Computed values

r2SCAN predicts that the (110) surface of yttrium rhodium germanide YRhGe [Pnma] (3.6 Å film) has a N(E) within ~0.2 eV of EF of 0.748 states/eV per atom.

HSE06 gives the (100) surface of EuRhSi3 [I4mm] (4.2 Å film) a calculated bandgap energy of 0.00 eV.

PET-OMat-S (machine-learned potential) predicts that the (010) surface of CCrMoSi₂Y₂ [Cm] (3.7 Å film) has a surface formation energy of 1.82 J m⁻².

rev-vdW-DF2 predicts that MoSSe₅SnW [Cm] has a cell volume per atom of 22.2 Å³/atom.

r2SCAN+SOC predicts that Bi substituting for Y in AlB2-type YB2 [P6/mmm] (1 in 8) has a N(E) within ~0.4 eV of EF of 0.281 states/eV per atom.

mBEEF gives a neutral manganese monovacancy (4-fold site) in BaMn₂O₁₄Si₄Sr₂ [C2] (46-atom cell, from the pure elements) (remark: doubtful: it includes the strain energy of another functional's geometry) a formation enthalpy of 7.31 eV.

r2SCAN gives a neutral zirconium-on-titanium antisite (site 1 of 2) in zirconium titanium nitride ZrTi₄N₂ [R3̄m] (28-atom cell) an average outward displacement of the defect's nearest neighbors of 0.066 Å and a largest displacement of a host atom of 0.076 Å.

MACE-MPA-0 (machine-learned potential) gives a neutral phosphorus-on-hafnium antisite in ordered Hf₀.₂₅Zr₀.₇₅P [Pm3̄m] (32-atom cell, from the pure elements) a formation enthalpy of 4.06 eV.

PBEsol predicts that Pd3CuZn [Cmcm] has a wavenumber of the lowest-lying optical phonon at the Brillouin zone centre (negative if imaginary) of 102.8 cm^-1.

PET-OMAD-S (machine-learned potential) gives the zirconium titanium silicide ZrTi₆Si₄ [R3̄m] a C44 of 62.12 GPa, a highest phonon frequency at q = 0 for the cell used in the calculation of 409.0 cm^-1, a VRH Poisson's ratio of 0.305, a vL (polycrystal) of 6.654 km/s, a vt (polycrystal) of 3.527 km/s and a Debye temperature from elastic wave velocities of 470.7 K.

r2SCAN predicts that NiPd₃Pt₄Sn₄ intermetallic [Cm] has a mean nearest-neighbour (NN) distance of palladium for a coordination number of 11 of 2.911 Å and a mean nearest-neighbour (NN) distance of nickel for a coordination number of 11 of 2.883 Å.

WC gives a slab cut parallel to the (101) plane of NbPd intermetallic (about 9 Å thick ({111} on the underlying cubic axes), with Ta for the outermost Nb) a N(E) within ~0.2 eV of EF of 0.942 states/eV per atom.

r2SCAN predicts that the hafnium zirconium aluminum arsenide HfZr₅AlAs₂ [Amm2] has a cell volume per atom of 20.2 Å³/atom.

SevenNet-l3i5 (machine-learned potential) predicts that a neutral S vacancy (next to 1 Hg and 3 Zn) in Mg2HgZnS4 [P3m1] (32-atom cell, from the pure elements) has a formation enthalpy of 2.08 eV.

MS-B86bl gives a neutral gold-on-tin antisite (next to 4 Au, 3 Sb and 3 Sn) in gold indium tin antimonide Au₂InSn₂Sb [R3m] (24-atom cell) a N(E) within ~0.4 eV of EF of 0.373 states/eV per atom.

r2SCAN predicts that the titanium copper selenide Ti₆CuSe₂ [P6̄2m] has a theoretical density of 5.962 g/cm³, a ⟨dNN⟩ of 2.568 Å, an a of 6.840 Å, a cell parameter along the c axis of 3.497 Å and a mean nearest-neighbour (NN) distance of selenium for a coordination number of 9 of 2.674 Å.

r2SCAN+D3(BJ) gives sulfur incorporated on the arsenic sublattice (site 1 of 4) in Al₂As₇B₃Ga₂ [I4̄m2] (14.3% S) a calculated HOMO-LUMO gap of 0.000 eV.

r2SCAN gives the (001) surface of lithium iron tin oxide LiFeSn₂O₆ [C2/c] (5.5 Å film) (remark: not the ground state) a net magnetization of 0.50 μB per atom.

PBEsol gives Mn2FeNi2 [C2/m] a net magnetization of 0.66 μB per atom.

PBEsol+DMFT predicts that a neutral thallium monovacancy in thallium copper nickel fluoride Tl₂CuNiF₆ [P4/mmm] (30-atom cell) (remark: not the ground state) has a maximum long-time d-shell magnetic moment in the paramagnetic phase of 1.936 μ_B and a largest instantaneous d-shell magnetic moment of 1.952 μ_B.

PET-OMAD-S (machine-learned potential) gives Cd₂GePt₂Si [Pmc2₁] (remark: doubtful: it relaxed to a cell whose proportions differ from the given one's by over 8%) a B0 of 126 GPa.

PBEsol predicts that lithium incorporated on the palladium sublattice in palladium copper boride Pd₆Cu₂B [Fm3̄m] (1 in 24) (remark: doubtful) has a N(E) within ~0.4 eV of EF of 0.556 states/eV per atom.

SevenNet-0 (machine-learned potential) gives phosphorus incorporated on the oxygen sublattice (6-fold site) in barium strontium ruthenium oxide Ba₂SrRuO₆ [I4/m] (1 in 24) (remark: not the ground state) a ΔE_sub of 4.20 eV.

LDA predicts that Ti2MoPd [Fm-3m] has a N(E) within ~0.2 eV of EF of 0.494 states/eV per atom and a ⟨vF⟩ of 3.590 10⁵ m/s.

r2SCAN gives lead incorporated on the indium sublattice (site 2 of 3) in ordered In₀.₅Ga₀.₅N [Pm] (1 in 6) an a of 5.874 Å, a b of 3.370 Å, a cell parameter along the c axis of 8.303 Å, a mean dopant-site bond length (CN = 4) of 2.232 Å and a per-atom volume change ΔV/V0 of 2.016 %.

PBEsol gives the (112̄0) surface of YScCu₂Ga₂ intermetallic [P3̄m1] (6.4 Å film) a N(E) within ~0.2 eV of EF of 0.948 states/eV per atom.

r2SCAN-L gives alpha-Sn [Fd3̄m] a N(E) within ~0.4 eV of EF of 0.066 states/eV per atom.

r2SCAN predicts that the (100) surface of lanthanum tin selenide LaSnSe [I4/mmm] (4.2 Å film) has a surface formation energy of 0.69 J m⁻².

r2SCAN+rVV10 gives molybdenum incorporated on the aluminum sublattice in chalcopyrite AlCuS₂ (1 in 8) a ΔE_sub of 3.36 eV.

r2SCAN predicts that Co₃Ni intermetallic [R3̄m] has an a of 2.465 Å, a cell parameter along the c axis of 24.33 Å, a theoretical density of 9.164 g/cm³, a ⟨dNN⟩ of 2.465 Å and a separation of the closest pair of atoms of 2.465 Å.

PBEsol+DMFT predicts that ZrHf4Co [P4/mmm] has a maximum long-time d-shell magnetic moment in the paramagnetic phase of 0.383 μ_B, a largest instantaneous d-shell magnetic moment of 1.459 μ_B and a quasiparticle mass renormalisation of 1.181.

MACE-MPA-0 (machine-learned potential) predicts that Mg2HfO4 [C2/m] has a formation energy per atom of -3.16 eV per atom.